DFT results

With DFT (r2SCAN), we obtain for ZrO₂ [P4₂/nmc] a m* of holes parallel to the (001) plane of 3.8 m_0 and a m*_h,∥c of 0.89 m_0.

Calculations on NiKBr₃ [Pnma] with r²SCAN+U+rVV10 yield a hole effective mass along b of 0.72 m_0.

Calculations on YP3O9 [Cc] with DFT (r2SCAN) yield an effective mass of holes at 3° to the c-axis of 5.1 m_0, an effective mass of holes at 3° to the bc-plane normal of 8.3 m_0 and a hole effective mass along b of 23 m_0.

With DFT (r2SCAN), we obtain for NbON [C2/m] a hole effective mass along b of 0.56 m_0 and a m*_h,∥c of 1.3 m_0.

Calculations on PbCdNiO4 [Imma] with r²SCAN+U yield a hole effective mass along [100] of 0.76 m_0 and a hole effective mass along b of 17 m_0.

Calculations on SbOCl [P2₁/c] with DFT (r2SCAN) yield an effective mass of holes in the [101] direction of 2.1 m_0, a hole effective mass along b of 3.5 m_0 and a hole mass m_h at 9 degrees from [101̄] of 4.5 m_0.

With r²SCAN+rVV10, we obtain for CeLaH₂I₄ [P6̄m2] a m* of holes parallel to the (001) plane of 11 m_0.

Calculations on C₄H₉Br₂NO₂Pb₂ [P1̄] with r²SCAN+rVV10 yield a hole mass m_h at 24 degrees from [011] of 1.0 m_0, an effective hole mass along a direction 17° from the a axis of 1.6 m_0 and a hole mass m_h at 12 degrees from [111̄] of 1.8 m_0.